DFT results

compound, case, method, remark, Si–O distance (attacked atom to the molecule's O) [Å]
"SiN:H (amorphous, H content 20 at.%, model Si44N62H26)", "reaction Si-H + H2O → Si-OH + H2 of one molecule with one Si-H bond, at one 1.47 Å bond picked as typical, with the attacked Si bonded to 1 H and 3 N, and the leaving H to 1 Si, in the product", r2SCAN+rVV10, the glass is a bond-switching model, 1.64
organosilica glass (SiCOH) with Si:CH3 = 3:2 (model composition Si27C18O45H54), "reaction Si-CH3 + H2O → Si-OH + CH4 of one molecule with one Si-CH3 bond, at one 1.84 Å bond picked as typical, with the attacked Si bonded to 3 O and 1 C, and the leaving C to 3 H and 1 Si at angles of 109°, 110° and 113° to the bond, in the product", r2SCAN+rVV10, the glass is a bond-switching model, 1.63